DFT results

Formula	Case	Method	Remark	Zero-point vibrational energy correction to the activation barrier [eV]	ZPVE correction to the reaction energy to the separated products [eV]
amorphous SiO2 surface with 4.1 OH groups per square nanometer	reaction O-H* + O-B(OEt)2* → (O)2B(OEt)* + EtOH (later ligand exchange; following O-H* + B(OEt)3 → O-B(OEt)2* + EtOH; the grafted B is bonded to one O of the surface), A_cell = 1.45 nm²	r2SCAN+rVV10	one patch of a glass that a learned potential made	-0.14	-0.05